Computed values

the reaction HCOOH* → COOH* + H* on Ir(211) precovered with 1.6 acac per nm², 1.82 nm² cell, acac: acetylacetonate by harmonic transition-state theory on rev-vdW-DF2 (remark: this method missed its lab check on clean surfaces' barriers; the layer has a lower arrangement that the search missed; counts from the reactant's rearranged layer; the top may be too high, as its layer is in a higher form than the reactant's; the search may have missed a lower arrangement of the layer; any barrier to entering the layer is left out) → log10 of the reactive sticking coefficient at 300 °C, neglecting site blocking by the layer 0.0
the reaction CH3CH2I* → C2H5* + I* on Ru(0001) precovered with 1.3 hfac per nm², 1.59 nm² cell, hfac: hexafluoroacetylacetonate by harmonic transition-state theory on r²SCAN+rVV10//rev-vdW-DF2 (remark: the same calculation in rev-vdW-DF2 missed its lab check on clean surfaces' barriers; any barrier to entering the layer is left out; further bonds break past the saddle) → log10 of the reactive sticking coefficient at 300 °C, neglecting site blocking by the layer 0.0
the reaction HCOOH* → COOH* + H* on Mo(110) precovered with 2.7 N(CH3)2 per nm², 1.12 nm² cell by harmonic transition-state theory on rev-vdW-DF2 (remark: this method missed its lab check on clean surfaces' barriers; any barrier to entering the layer is left out) → log10 of the reactive sticking coefficient at 300 °C, neglecting site blocking by the layer 0.0